SiGe (space group F-43m) doped with Al to 1.5×10²¹ cm⁻³ (6.25% substitution of Si), ordered alloy phase, periodic dopants in the neutral charge state, undoped r2SCAN lattice vectors, spin-orbit effects omitted; DFT (r2SCAN) (remark: the same calculation in HSE06 missed its lab check); optical hole mass with E_F shifted rigidly in the undoped host bands to give the same hole count: 0.347 m_0; unscreened ħω_p (undoped host, rigid bands, same hole concentration): 2.41 eV
antipolar orthorhombic (Pbca) ZrO2 with V on 12.5% of the cation sites and compensating vacancies on 3.12% of the cation sites, stress-free, one quasi-random Zr27V4O64 cell; r²SCAN+rVV10 (remark: not checked against measurements); min(a_pc, b_pc, c_pc): 4.981 Å; intermediate pseudocubic lattice parameter: 5.074 Å; longest pseudocubic lattice parameter: 5.230 Å
polar orthorhombic (Pca21) Hf0.5Zr0.5O2 with W on 12.5% of the cation sites and compensating vacancies on 6.25% of the cation sites, stress-free, one quasi-random Zr14Hf12W4O64 cell; DFT (r2SCAN) (remark: not checked against measurements; the polar phase is strongly distorted); cell parameter a: 5.444 Å; unit-cell dimension along the b axis: 4.995 Å; lattice constant c: 5.113 Å
(0001)-oriented wurtzite-phase ZnO, surface-hydroxylated to 5.6 bridging OH groups/nm², C atom (in CH3; bonded to 3 H, and to Zn of the surface) of reacted GaMe3 (split into C2H6Ga (on O) and CH3 (on Zn)), surface coverage 0.92 nm⁻²; r²SCAN+rVV10 (remark: the slab has an unscreened polarization field; other products may be lower); shortest C-H bond distance: 1.09 Å; longest C–H bond length: 1.10 Å; C–Zn bond length to the surface: 2.01 Å; height h above the top non-H atom of the adsorbate-free slab: 0.9 Å
Cu(111) (clean surface), reaction [CH3S]* + Ru(tmm)(CO)3 → [CH3S]Ru(tmm)(CO)2* + CO (Ru(tmm)(CO)3 = tricarbonyl(trimethylenemethane)ruthenium) at a full inhibitor layer of methanethiol (bound by MeSH → CH3S* + ½ H2; 6.1 per nm²), less one molecule per cell,, supercell area 1.48 nm², p_gas = 10 Pa; transition-state theory on r²SCAN+rVV10 (remark: not checked against measurements; an unconfirmed saddle; with estimated vibrations); Arrhenius activation energy for reaction from the adsorbed state (250 °C): 1.54 eV; log10 of the forward prefactor in s⁻¹ at 250 °C, with the adsorbed state as the initial state: 13.0; log10 of the surface reaction rate constant relative to the adsorbed state, k in s⁻¹, T = 250 °C: -1.8; log10(k_−1/s⁻¹) for the reverse step at 250 °C: 2.2; log10 of the reaction probability per impingement at T = 250 °C: -12.6
initially clean NiSi(010) (Pnma setting, b the shortest axis) after adsorption of 3.5 H/nm², 1.13 nm^2 surface supercell; r²SCAN+rVV10 (remark: from a provisional projection; the starting surface has a lower form); average ICOHP of the H-Si bonds for added H coordinated to 1 Si: -5.94 eV; avg. H-Si bond order from ICOBI, added H on 1 Si: 0.87
hydroxylated β-Ga2O3(010), with 5.8 terminal OH and 5.8 bridging OH per nm², reaction O-H* + (O)2GaMe* → (O)3Ga* + CH4 (later ligand exchange; following O-H* + GaMe3 → O-GaMe2* + CH4 and then O-H* + O-GaMe2* → (O)2GaMe* + CH4; the grafted Ga is bonded to two O and two OH of the surface), 1.37 nm² cell; HSE06-D3(BJ)//r²SCAN+rVV10 (remark: r2SCAN+rVV10 missed its lab check on barriers); E_a: 1.61 eV; activation energy of the reverse reaction starting from the adsorbed products: 1.21 eV
borophosphosilicate glass (BPSG) with 3 B and 2 P atoms per 14 Si atoms (Si28B6P4O75 cell), reaction Si-O + HF → Si-F + H-O of one molecule with one Si-O bond, state: before adding the molecule, site: one bond picked for low E_TS, r = 1.6 Å, attacked Si coordination: 4 O, leaving O coordination: 2 Si at 138° to the bond; r²SCAN+rVV10 (remark: the glass is a bond-switching model); Bader charge on Si at the site of attack: 3.26 e; partial charge (Bader) on the leaving O: -1.63 e
gas-phase ion-pair formation e⁻ + BCl2(NEtMe) → BCl(NEtMe)⁺ + Cl⁻ + e⁻; ωB97M-V//ωB97X-D3(BJ) (remark: not checked against measurements); thermodynamic threshold energy at 0 K: 7.78 eV
vacuum-separated HfO2 (111) slab containing 2 cation planes and constructed from the non-centrosymmetric orthorhombic structure (space group Pca2_1), P along c, adsorption of 1 OH⁻ on the P+ surface and 1 H⁺ on the P− surface per 45 Å²; r²SCAN+rVV10 (remark: not checked against measurements); mean bond distance from O to its 2 nearest-neighbor cations at the surface the polarization points toward: 1.99 Å; ⟨q_Bader⟩ of O_2c at the positive polar surface: -1.27 e; mean bond distance from O to its 3 nearest-neighbor cations at the surface the polarization points toward: 2.15 Å; ⟨q_Bader⟩ of O_3c at the positive polar surface: -1.32 e; mean bond distance from O to its 4 nearest-neighbor cations at the surface the polarization points toward: 2.17 Å; ⟨q_Bader⟩ of O_4c at the positive polar surface: -1.34 e
WNiP [P-62m], r2SCAN structure; DFT (PBEsol); ρ₀λ product along a (constant mean free path approximation): 15.5 ×10⁻¹⁶ Ω m²; ρλ along the c axis at constant λ: 15.7 ×10⁻¹⁶ Ω m²; resistivity scaling figure of merit ρλ (constant-λ approximation, from orientation-averaged σ): 15.5 ×10⁻¹⁶ Ω m²
non-crystalline In–Ga–Zn oxide with [In]:[Ga]:[Zn] = 1:1:2, In atom (bonded to 4 O and 1 H; to 5 O without the defect; 2.05 Å from the defect) at an O vacancy holding two H (charge +2; as one H on metal and a hydroxyl; the missing O was bonded to 3 In and 1 Zn; nearest metals Zn at 1.9 Å, In at 2.0 Å, In at 2.3 Å, In at 2.9 Å and Zn at 3.7 Å); HSE06 on r²SCAN geometries (remark: such values missed their lab check, which had only other elements; a learned potential made the glass); C_Q(¹¹⁵In): 240 MHz
Si(100)-(2×1):H,OH in which every dimer carries one OH and one H and every OH sits on the same side of the row, etch step (*Si)2(*SiH)Si(OH) + H2O(g) → (*Si)(*SiH)Si(OH)2 + *SiH (H2O breaking the Si-Si back bond), 1.18 nm^2 surface supercell; transition-state theory on r²SCAN+rVV10 (remark: this method missed its lab check on barriers); lg(r/s⁻¹) per free surface site at 250 °C, starting from the gas at a pressure of 1 Torr: -6.8; lg(r/s⁻¹) per free surface site at 600 °C, starting from the gas at a pressure of 1 Torr: -3.2; log10 of the rate constant (s⁻¹) from the adsorbed state at 25 °C: -13.3; log10 of the rate constant (s⁻¹) from the adsorbed state at 250 °C: -2.3; log10 of the rate constant (s⁻¹) from the adsorbed state at 600 °C: 3.5
bare Mo(110) slab, surface Mo atom (bonded to 10 Mo, and to N of the adsorbate; 0.1 Å above the adsorbate-free surface's top heavy atom; one of 2 alike) beside intact adsorbed imidazole, surface coverage 0.89 nm⁻²; PBEsol ΔSCF on r²SCAN+rVV10 geometries (remark: its lab check passed, but had no case like this); E_B(Mo 3d5/2) (E_F = 0, calibrated to one experimental line): 227.82 eV; Mo 3d5/2 CLS relative to the substrate component: -0.08 eV
WH2Cp2 adsorbed on W(110); rev-vdW-DF2 (remark: this method missed its lab check; some starts fell apart, so it may be short-lived); surface binding energy of the adsorbate, E_b (negative if bound): -5.02 eV; formation energy referenced to solid W and gas-phase CH4 and H2: 7.15 eV
dissociation of adsorbed CH3Br into adsorbed CH3 and adsorbed Br on the Si-terminated (021) surface of C49-TiSi2 (indexed with a < c < b); RPBE//rev-vdW-DF2 (remark: the reactant is unbound in this method, so this means little); E_a from the adsorbed reactant: 0.63 eV